Within DD-RSH-CAM, an oxygen vacancy in wurtzite BeO (remark: further charges may be stable) is found to have a transition level ε(+2/+1) measured from the VBM of 5.55 eV, a transition level ε(+2/+1) measured down from the CBM of 6.16 eV, a transition level ε(+1/0) measured from the VBM of 5.72 eV, a transition level ε(+1/0) measured down from the CBM of 5.99 eV, a transition level ε(0/−2) measured from the VBM of 9.96 eV and a transition level ε(0/−2) measured down from the CBM of 1.75 eV.

A random alloy of Gd0.125Bi0.875VO4 (space group I41/amd) was studied in r2SCAN meta-GGA, where its mean atomic volume equals 14.2 Å^3/atom.

The (0 0 1) face of orthorhombic Ba2In5P5 (space group Pnma) (outermost layer InP, subsurface In and P and, on the other side, outermost layer Ba2InP, subsurface InP, In and P) was studied in r²SCAN+rVV10, where its mean surface energy γ equals 0.78 J/m2, its unoccupied surface-state depth (E_c − E_ss) equals 0.16 eV and its mean surface stress (f_xx + f_yy)/2 (tension positive) equals 0.5 N/m.

The (0 1 1) face of orthorhombic BaAgScSe2S (space group Cmcm) (outermost layer Ag, subsurface SeS) was studied in r2SCAN meta-GGA, where its isotropic surface stress f (tensile positive) equals 0.7 N/m.